compound; symmetry; system; theory; remark; computed band gap [eV]
ordered V2NbMo0.5W0.5S8; Amm2, #38; -; rVV10; -; 0.00
LuIrAl; P-62m, #189; -; HSEsol; -; 0.00
LaZn2GaAl; Imm2; +1% biaxial strain in the (001) plane; PBEsol; -; 0.00
Cs2H2SSe; P-1; P-1 order with 0% unlike pairs; DD-RSH-CAM; doubtful: the cells may differ in a second way, such as a distortion that only some of them made, so their differences needn't come from the stated change; 5.42
RuPt2AgAl4; Pmmm; -; r2SCAN; -; 0.00
Cd5HgS5Se; Cm, #8; -; HSE06@PBE; -; 1.53
In4BPAs4; Imm2, #44; -; vdW-DF2; doubtful: the gap is so narrow that the bands may be crossed or inverted; 0.03
MoClI3; P63mc, #186; -; B1WC; -; 1.84
HfSi3C4; Amm2; Pm order; evGW0@r2SCAN; -; 1.56
Mg2ScVO6; R3, #146; -; DSH; -; 4.94
Mg4IrAuIn2; P-6m2, #187; -; r2SCAN+SOC; -; 0.00
C16H4F6P2Se2; P-1, #2; at 6 GPa; HSE06+D3; -; 1.38